Crystal, Space group, System, Functional, Remark, Result
Ba2Pd4PGe3, P4mm, -, PET-OMat-S (machine-learned potential), without LO-TO splitting, highest Γ-point phonon frequency 252 1/cm
2H-SnS₂, P3̄m1, "(0001) biaxial strain, ε∥ = +1.6%, ε⊥ = 0", PBEsol+D3, -, "harmonic mean of the directional hole effective masses 0.429 m0; strain energy 5.509 meV per atom; average in-plane normal stress (+ tensile, − compressive) 2.547 GPa"
Fe₂PtNi, Cmmm, -, DFT-PBE, doubtful: it includes the strain energy of another functional's geometry, heat of formation -0.12 eV/atom
fluorite PrO2, Fm-3m, at 8 GPa, DFT-PBEsol, -, minimum optical phonon frequency ω_min at the Γ point (imaginary modes negative) 321.2 1/cm
LiYCu4, F-43m, -, MACE-MPA-0 (machine-learned potential), -, minimum optical phonon frequency ω_min at the Γ point (imaginary modes negative) 103.2 1/cm
PbTiO₃, Amm2, "(001) biaxial strain, ε∥ = +2%, ε⊥ = 0", DFT (LDA), -, computed Eg (direct) 2.517 eV
ordered Cd₀.₅Hg₀.₅BeS₂, P3m1, "under uniaxial strain of +1.5% in the [0001] direction, other dimensions fixed", PBE+rVV10L, -, strain energy 2.071 meV per atom; axial stress under uniaxial loading (tensile positive) 2.394 GPa
inverse trirutile Cr₂WO₆, -, -, PBE+U, -, heat of formation -2.31 eV/atom